LC-ωPBE-D3(BJ)/SMD//B3LYP-D4 run on Si–O bond cleavage in Si(OSiH3)3-OSiH3 (a cluster model of SiO2) by H3PO4 together with H3O⁺ in aqueous solution, 1 M pre-complexed etchant, +3 explicit H2O, associative route, alternative to the lowest route found (remark: this method missed its lab check) finished: Gibbs energy of activation at 25 °C taken as the largest increase from the reactants or any preceding minimum = 75.9 kJ mol⁻¹
r2SCAN-D4/SMD//B3LYP-D4 run on reaction in which HO2⁻ in water oxidizes the silicon–silicon bond of the Si model cluster SiH2(SiH3)-SiH3, 1 additional explicit water molecule(s), etchant 1 mol/L, stepwise oxidation (remark: this method missed its lab check; with so few waters the barrier may be far off) finished: Gibbs energy of activation at 25 °C taken as the largest increase from the reactants or any preceding minimum = 25.1 kJ mol⁻¹, common logarithm of the transition-state theory (TST) rate per bond per second in 1 molar etchant at 25 °C = 8.4
ωB97M-V/SMD//B3LYP-D4 run on H3O⁺-mediated acid hydrolysis of Si(OH)3-F at the silicon–fluorine bond in aqueous media, no additional explicit H2O molecules, 1 mol/L etchant, associative route (remark: this method missed its lab check; with so few waters the barrier may be far off) finished: Gibbs energy of activation at 25 °C taken as the largest increase from the reactants or any preceding minimum = 140.1 kJ mol⁻¹, common logarithm of the transition-state theory (TST) rate per bond per second in 1 molar etchant at 25 °C = -11.8, Eyring log(k2/M⁻¹ s⁻¹) per bond at 25 °C and infinite dilution = -11.8
r2SCAN-D4/SMD//B3LYP-D4 run on aqueous Si-O scission with OH⁻ as the etching species (SiF3-OSiH3 cluster for SiO2), +1 explicit H2O, [etchant] = 1 M, associative route (remark: this method missed its lab check; with so few waters the barrier may be far off) finished: Gibbs energy of activation at 25 °C taken as the largest increase from the reactants or any preceding minimum = 77.2 kJ mol⁻¹, common logarithm of the transition-state theory (TST) rate per bond per second in 1 molar etchant at 25 °C = -0.7
r2SCAN-D4/SMD//B3LYP-D4 run on H3PO4-aided hydrolysis (aq) of Si-O in SiF2-O, ring SiF2O(SiH2O), strained SiO2 cluster model, 3 additional explicit water molecules, 1 M etchant, associative mechanism (remark: this method missed its lab check; rough, as its top isn't a saddle) finished: Gibbs energy of activation at 25 °C taken as the largest increase from the reactants or any preceding minimum = 25.0 kJ mol⁻¹, common logarithm of the transition-state theory (TST) rate per bond per second in 1 molar etchant at 25 °C = 8.4
r2SCAN-D4/SMD//B3LYP-D4 run on the aqueous cleavage of the Ge-O bond of Ge(OH)3-OSiH3 (a cluster model of SiGe's oxide) by HF, 4 further explicit waters, etchant at 1 mol/L, associative path (remark: this method missed its lab check) finished: Gibbs energy of activation at 25 °C taken as the largest increase from the reactants or any preceding minimum = 30.4 kJ mol⁻¹, common logarithm of the transition-state theory (TST) rate per bond per second in 1 molar etchant at 25 °C = 7.5
PBE0-D3(BJ)/SMD//B3LYP-D4 run on the aqueous oxidation of the Al-P bond of Al(OH)2(H2O)-PH2 (a cluster model of AlP) by H2O2, 3 further explicit waters, etchant at 1 mol/L, an alternative to the lowest path found, multistep oxidation (remark: this method missed its lab check; the metal has fewer neighbors than in many solids, so may react far more easily than its film; the metal may hold too few waters; ωB97M-V's barriers on metals are below measured ones) finished: Gibbs energy of activation at 25 °C taken as the largest increase from the reactants or any preceding minimum = 55.2 kJ mol⁻¹
ωB97M-V/SMD//B3LYP-D4 run on aqueous oxidation of the Si-Si bond of SiH(SiH3)(OH)-SiH3 (a silicon cluster model) by H2O2 with F⁻, 3 extra explicit H2O, preassociated etchant at 1 mol/L, multistep oxidation (remark: this method missed its lab check) finished: Gibbs energy of activation at 25 °C taken as the largest increase from the reactants or any preceding minimum = 71.6 kJ mol⁻¹, log10 of the reaction rate per bond in 1/s from the Eyring equation at 25 °C with the preassociated etchant complex at 1 M = 0.2
PBE0-D3(BJ)/SMD//B3LYP-D4 run on the aqueous cleavage of the Si-Si bond of SiF3-Si(SiH3)(GeH3)2 (a cluster model of SiGe) by F⁻, 3 further explicit waters, etchant at 1 mol/L, associative path (remark: this method missed its lab check) finished: Gibbs energy of activation at 25 °C taken as the largest increase from the reactants or any preceding minimum = 49.4 kJ mol⁻¹, common logarithm of the transition-state theory (TST) rate per bond per second in 1 molar etchant at 25 °C = 4.1
ωB97M-V/SMD//B3LYP-D4 run on reaction in which ClO⁻ in water oxidizes the silicon–silicon bond of the Si model cluster Si(SiH3)2F-SiH3, 3 additional explicit water molecules, 1 M etchant, stepwise oxidation, alternative to the lowest pathway found (remark: this method missed its lab check; rough, as a constrained structure stands in for a saddle; only the oxidant's O transfer was searched, and its Cl transfer may be much faster) finished: Gibbs energy of activation at 25 °C taken as the largest increase from the reactants or any preceding minimum = 44.6 kJ mol⁻¹
PBE0-D3(BJ)/SMD//B3LYP-D4 run on Zn–S bond cleavage in Zn(OH)(H2O)2-SH (a cluster model of ZnS) by HBr in aqueous solution, microsolvated by 3 additional waters, etchant at 1 mol L⁻¹ with its components already associated, alternative to the lowest-energy path found, new group first adds to the metal (remark: this method missed its lab check; the metal has fewer neighbors than in many solids, so may react far more easily than its film; the metal may hold too few waters; ωB97M-V's barriers on metals are below measured ones) finished: Gibbs energy of activation at 25 °C taken as the largest increase from the reactants or any preceding minimum = 71.0 kJ mol⁻¹
ωB97M-V/SMD//B3LYP-D4 run on Si–N bond cleavage in SiF3-NHSi(CH3)3 (a cluster model of SiCN) by H3PO4 in aqueous solution, 3 additional explicit water molecules, 1 M etchant, associative mechanism (remark: this method missed its lab check; rough, as its top isn't a saddle; ωB97M-V's Si-N barriers are far below those from measured etch rates) finished: Gibbs energy of activation at 25 °C taken as the largest increase from the reactants or any preceding minimum = 63.5 kJ mol⁻¹, common logarithm of the transition-state theory (TST) rate per bond per second in 1 molar etchant at 25 °C = 1.7
ωB97M-V/SMD//B3LYP-D4 run on aqueous GeH3-H + NH2O⁻ reaction (Ge-H bond broken), 3 extra explicit H2O, [etchant] = 1 M, direct route, no adduct (remark: this method missed its lab check; a lower path may exist; ωB97M-V's barriers for Ge and SiGe are far above those from measured etch rates) finished: Gibbs energy of activation at 25 °C taken as the largest increase from the reactants or any preceding minimum = 117.0 kJ mol⁻¹, common logarithm of the transition-state theory (TST) rate per bond per second in 1 molar etchant at 25 °C = -7.7, Eyring log(k2/M⁻¹ s⁻¹) per bond at 25 °C and infinite dilution = -7.7
r2SCAN-D4/SMD//B3LYP-D4 run on Si-N bond breaking in silicon nitride (modeled by the cluster SiF3-N(SiH3)2) by H2O with assistance from F⁻ in aqueous solution, 3 extra explicit H2O, [etchant] = 1 M, second alternative to the lowest path found, associative (remark: this method missed its lab check; rough, as a constrained structure stands in for a saddle; ωB97M-V's Si-N barriers are far below those from measured etch rates) finished: Gibbs energy of activation at 25 °C taken as the largest increase from the reactants or any preceding minimum = 36.2 kJ mol⁻¹
r2SCAN-D4/SMD//B3LYP-D4 run on Si-O hydrolysis step in acidic wet etching of SiO2 (modeled by the Si(OH)3-OSiH3 cluster) with aqueous H3O⁺, 4 additional explicit water molecules, 1 M etchant, associative mechanism (remark: this method missed its lab check; probably too high, as the hydronium must stay beside the bond) finished: Gibbs energy of activation at 25 °C taken as the largest increase from the reactants or any preceding minimum = 76.7 kJ mol⁻¹, common logarithm of the transition-state theory (TST) rate per bond per second in 1 molar etchant at 25 °C = -0.6
PBE0-D3(BJ)/SMD//B3LYP-D4 run on In–O bond cleavage in InCl2(H2O)-OIn(OH)2(H2O) (a cluster model of In2O3) by F⁻ in aqueous solution, alternative path (not the lowest found) with the incoming ligand adding to the metal first, 3 extra explicit waters, 1 M etchant (remark: this method missed its lab check; the metal has fewer neighbors than in many solids, so may react far more easily than its film; the metal may hold too few waters; ωB97M-V's barriers on metals are below measured ones; forms with a further bridge, which can be much lower, were left out) finished: Gibbs energy of activation at 25 °C taken as the largest increase from the reactants or any preceding minimum = 51.9 kJ mol⁻¹
ωB97M-V/SMD//B3LYP-D4 run on the aqueous cleavage of the Y-O bond of YCl2(H2O)-OY(OH)2(H2O) (a cluster model of Y2O3) by HF2⁻, 3 further explicit waters, etchant at 1 mol/L, an alternative to the lowest path found, a path on which the metal first binds the new group (remark: this method missed its lab check; the metal has fewer neighbors than in many solids, so may react far more easily than its film; the metal may hold too few waters; ωB97M-V's barriers on metals are below measured ones; forms with a further bridge, which can be much lower, were left out) finished: Gibbs energy of activation at 25 °C taken as the largest increase from the reactants or any preceding minimum = 54.1 kJ mol⁻¹
ωB97M-V/C-PCM//B3LYP-D4 run on aqueous-phase reaction Si(OH)3-Si(SiH3)(GeH3)2 + OH⁻ (Si–Si cleavage, SiGe cluster model), 3 additional explicit water molecules, 1 M etchant, associative mechanism (remark: this method missed its lab check) finished: Gibbs energy of activation at 25 °C taken as the largest increase from the reactants or any preceding minimum = 49.6 kJ mol⁻¹, common logarithm of the transition-state theory (TST) rate per bond per second in 1 molar etchant at 25 °C = 4.1
r2SCAN-D4/SMD//B3LYP-D4 run on aqueous Si-Si bond oxidation by H2O2 with added NH3 in the SiHF2-SiH3 cluster used to model silicon, 3 explicit H2O added, c(etchant) = 1 mol/L, etchant parts already associated, alternative path other than the lowest, multistep oxidation (remark: this method missed its lab check) finished: Gibbs energy of activation at 25 °C taken as the largest increase from the reactants or any preceding minimum = 26.8 kJ mol⁻¹
r2SCAN-D4/SMD//B3LYP-D4 run on aqueous Sn-O scission with HF2⁻ as the etching species (Sn(OH)3-OSn(OH)3 cluster for SnO2), alternative path (not the lowest found) with the incoming ligand adding to the metal first, 2 extra explicit waters, 1 M etchant (remark: this method missed its lab check; the metal has fewer neighbors than in many solids, so may react far more easily than its film; the metal may hold too few waters; ωB97M-V's barriers on metals are below measured ones; forms with a further bridge, which can be much lower, were left out) finished: Gibbs energy of activation at 25 °C taken as the largest increase from the reactants or any preceding minimum = 56.9 kJ mol⁻¹
ωB97M-V/C-PCM//B3LYP-D4 run on aqueous Si–Si hydrolysis of the silicon model cluster Si(OH)3–SiH(SiH3)2, extra explicit H2O: 3, medium: pure water, path: associative, not the lowest found (remark: this method missed its lab check) finished: Gibbs energy of activation at 25 °C taken as the largest increase from the reactants or any preceding minimum = 100.6 kJ mol⁻¹
ωB97M-V/SMD//B3LYP-D4 run on the aqueous cleavage of the Si-N bond of SiF3-NHSi(OH)3 (a cluster model of silicon nitride) by water (helped by H3PO4), 3 further explicit waters, etchant at 1 mol/L, associative path (remark: this method missed its lab check; ωB97M-V's Si-N barriers are far below those from measured etch rates) finished: Gibbs energy of activation at 25 °C taken as the largest increase from the reactants or any preceding minimum = 63.0 kJ mol⁻¹, common logarithm of the transition-state theory (TST) rate per bond per second in 1 molar etchant at 25 °C = 1.7
ωB97M-V/SMD//B3LYP-D4 run on aqueous cleavage of the Ga-O bond of Ga(OH)2(H2O)-OSn(OH)3 (a cluster model of an oxide of In, Ga, Zn or Sn, such as IGZO or ITO) by H2O2 (keeping its O-O bond), 3 additional explicit waters, etchant concentration 1 mol/L, direct mechanism with no adduct formation, alternative to the lowest-energy path located (remark: this method missed its lab check; the metal has fewer neighbors than in many solids, so may react far more easily than its film; the metal may hold too few waters; ωB97M-V's barriers on metals are below measured ones; forms with a further bridge, which can be much lower, were left out) finished: Gibbs energy of activation at 25 °C taken as the largest increase from the reactants or any preceding minimum = 50.7 kJ mol⁻¹
LC-ωPBE-D3(BJ)/SMD//B3LYP-D4 run on aqueous cleavage of the Si-H bond of Si-H at a corner of a ten-atom cage cut from silicon and capped with H, as on a (111) face (a cluster model of silicon) by water (helped by H3PO4), 3 additional explicit water molecules, 1 M etchant, associative mechanism (remark: this method missed its lab check) finished: Gibbs energy of activation at 25 °C taken as the largest increase from the reactants or any preceding minimum = 162.6 kJ mol⁻¹, common logarithm of the transition-state theory (TST) rate per bond per second in 1 molar etchant at 25 °C = -15.7
ωB97M-V/SMD//B3LYP-D4 run on W–O bond cleavage in WO2(OH)-OWO2OH (a cluster model of WO3) by HBr in aqueous solution, microsolvated by 3 additional waters, etchant at 1 mol L⁻¹ with its components already associated, alternative to the lowest-energy path found, new group first adds to the metal (remark: this method missed its lab check; the metal has fewer neighbors than in many solids, so may react far more easily than its film; the metal may hold too few waters; ωB97M-V's barriers on metals are below measured ones; forms with a further bridge, which can be much lower, were left out) finished: Gibbs energy of activation at 25 °C taken as the largest increase from the reactants or any preceding minimum = 60.4 kJ mol⁻¹
LC-ωPBE-D3(BJ)/SMD//B3LYP-D4 run on Ge(OH)3-OSiH3 + HF2⁻ reaction (aqueous, Ge-O cleavage, SiGe oxide cluster model), 2 additional explicit water molecules, 1 M etchant, associative mechanism (remark: this method missed its lab check) finished: Gibbs energy of activation at 25 °C taken as the largest increase from the reactants or any preceding minimum = 43.2 kJ mol⁻¹, common logarithm of the transition-state theory (TST) rate per bond per second in 1 molar etchant at 25 °C = 5.2
LC-ωPBE-D3(BJ)/SMD//B3LYP-D4 run on rupture of the Si–O bond of Si(NH2)2(OH)-OSiH3 (a model cluster for silicon oxynitride) by a water molecule with the aid of NH3 in aqueous solution, 3 additional explicit water molecules, 1 M etchant, associative mechanism (remark: this method missed its lab check; probably overstates the barrier, as another protonated group would leave first) finished: Gibbs energy of activation at 25 °C taken as the largest increase from the reactants or any preceding minimum = 77.3 kJ mol⁻¹, common logarithm of the transition-state theory (TST) rate per bond per second in 1 molar etchant at 25 °C = -0.7
ωB97M-V/SMD//B3LYP-D4 run on the aqueous oxidation of the Ge-Si bond of Ge(OH)F2-SiH3 (a cluster model of SiGe) by peracetic acid, 3 further explicit waters, etchant at 1 mol/L, multistep oxidation (remark: this method missed its lab check; B3LYP-D4 and ωB97M-V disagree, so the saddle may be misplaced; ωB97M-V's barriers for Ge and SiGe are far above those from measured etch rates) finished: maximum Gibbs energy rise from the reactants or any on- or off-path minimum to a later transition state at 25 °C = 68.0 kJ mol⁻¹, common logarithm of the transition-state theory (TST) rate per bond per second in 1 molar etchant at 25 °C = 0.9
ωB97M-V/C-PCM//B3LYP-D4 run on reaction of Si(NHSiH3)F2-NHSiH3 (Si3N4 cluster model) with two HF in water to break the Si–N bond, 1 M pre-complexed etchant, +3 explicit H2O, associative route, alternative to the lowest route found (remark: this method missed its lab check; rough, as a constrained structure stands in for a saddle; ωB97M-V's Si-N barriers are far below those from measured etch rates) finished: Gibbs energy of activation at 25 °C taken as the largest increase from the reactants or any preceding minimum = 57.4 kJ mol⁻¹
ωB97M-V/SMD//B3LYP-D4 run on the aqueous cleavage of the Si-O bond of Si(OH)-O at a corner of the cube Si8O12, whose other corners bear H (a cluster model of SiO2) by HF with H3O⁺, 3 further explicit waters, etchant at 1 mol/L, its parts already together, associative path (remark: this method missed its lab check) finished: Gibbs energy of activation at 25 °C taken as the largest increase from the reactants or any preceding minimum = 71.5 kJ mol⁻¹, log10 of the reaction rate per bond in 1/s from the Eyring equation at 25 °C with the preassociated etchant complex at 1 M = 0.3
PBE0-D3(BJ)/SMD//B3LYP-D4 run on aqueous reaction of HF2⁻ and NH4⁺ with Si(NH2)2F-NHSiH3 (a model cluster for Si3N4) that breaks the Si–N bond, 1 M pre-complexed etchant, +3 explicit H2O, associative route, alternative to the lowest route found (remark: this method missed its lab check; ωB97M-V's Si-N barriers are far below those from measured etch rates) finished: Gibbs energy of activation at 25 °C taken as the largest increase from the reactants or any preceding minimum = 57.7 kJ mol⁻¹
LC-ωPBE-D3(BJ)/SMD//B3LYP-D4 run on the aqueous cleavage of the Si-O bond of Si(CH3)(OH)2-OSiH3 (a cluster model of a low-k organosilicate) by HF2⁻, 2 further explicit waters, etchant at 1 mol/L, associative path (remark: this method missed its lab check) finished: Gibbs energy of activation at 25 °C taken as the largest increase from the reactants or any preceding minimum = 61.9 kJ mol⁻¹, common logarithm of the transition-state theory (TST) rate per bond per second in 1 molar etchant at 25 °C = 2.0